Calculated properties

When cubic sodium oxide (No. 224) is calculated with LDA (remark: doubtful), the reciprocal of the direction-averaged inverse hole effective mass is 0.790 m₀.

We ran PBE on SnSi5Ge6 (C2) (-1% biaxial strain in the (010) plane) (remark: doubtful) and found that its electron band mass is 0.14 m₀.

When PtAg3 (Cmmm) is calculated with LDA, the volume is 16 Å^3/atom.

When an ultrathin sheet of nickel phosphorus trisulfide is calculated with PBE (remark: not the ground state), the largest single-site spin moment (m_max) is 1.256 μ_B.